First-principles data

formula & case & functional & remark & thermochemical threshold at 0 K [eV] \\
\hline
gas-phase ion-pair formation e⁻ + Al(OH)(Me-amd)2 → Al(Me-amd)2⁺ + OH⁻ + e⁻ & Me-amd: N,N'-dimethylacetamidinato & ωB97M-V//ωB97X-D3(BJ) & not checked against measurements & 7.51 \\
the gas-phase dissociative ionization e⁻ + GaBr3(NCMe) → GaBr2(NCMe) + Br⁺ + 2 e⁻ & NCMe: acetonitrile & CCSD(T)//ωB97X-D3(BJ) & not checked against measurements & 15.48 \\
gas-phase dissociative electron attachment e⁻ + Zn(dmp)2 → Zn(dmp) + dmp⁻ & dmp: 3-dimethylaminopropyl & r2SCAN-D4//ωB97X-D3(BJ) & not checked against measurements & 3.21 \\
gas-phase dissociative ionization e⁻ + Ru(CO)2(tBu-dad) → Ru(CO)(tBu-dad)⁺ (rearranged) + CO + 2 e⁻ & tBu-dad: 1,4-di-tert-butyl-1,4-diazabutadiene & B2GP-PLYP-D3(BJ)//ωB97X-D3(BJ) & not checked against measurements; a ground state's spin is unsure & 8.01 \\